HISS predicts that a (010)-oriented Sn2Pt surface in P2_1/c (9.9 Å film) (remark: doubtful: it includes the strain energy of another functional's geometry) has a surface energy γ of 0.9 J/m2.
DFT (PBEsol) predicts that the (010) surface of BaIrP in Cmce (7.7 Å film) has a surface energy γ of 1.4 J/m2.
PET-OMAD-S (machine-learned potential) predicts that a (110)-oriented Mo8Nb surface in I4/mmm (6.7 Å film) has a surface energy γ of 3.1 J/m2.
AM05 gives a (100)-oriented La2BaO2 surface in I4/mmm (8.3 Å film) (remark: doubtful: it includes the strain energy of another functional's geometry) a surface energy γ of 0.7 J/m2.
r2SCAN meta-GGA gives the (010) surface of Cu2GeTe3 (copper germanium telluride) in Imm2 (18.8 Å film) a surface energy γ of 0.3 J/m2.
optPBE-vdW predicts that the (100) surface of AlSb (aluminum antimonide) in P4_2/mnm (18.7 Å film) (remark: doubtful: it includes the strain energy of another functional's geometry) has a surface energy γ of 0.5 J/m2.
DFT (PBEsol) gives the (11-20) surface of CaZnOS (calcium zinc oxysulfide) in P6_3mc (3.7 Å film) a surface energy γ of 0.7 J/m2.
r2SCAN meta-GGA gives a (010)-oriented SnBa5S6 surface in C2/m (13.3 Å film) a surface energy γ of 0.6 J/m2.